Calculated properties

NaAg2BiBrCl5 [P1, triclinic]; r2SCAN; avg. distance from Cl to its 4 NNs 2.789 angstrom